gas-phase ligand exchange between SiBr$_4$ and SiH$_2$I$_2$ to form SiBr$_3$I and SiH$_2$BrI was studied in ωB97X-D3(BJ), where its Si-Br distance (reacting bond in the first reactant) equals 2.18 Å, its Si-Br Mayer bond order (reacting bond in the first reactant) equals 1.26, its Hirshfeld charge on the Si in the first reactant equals 0.25 e, its Si-I distance (reacting bond in the second reactant) equals 2.41 Å, its Si-I Mayer bond order (reacting bond in the second reactant) equals 1.18 and its Hirshfeld charge on the Si in the second reactant equals 0.24 e.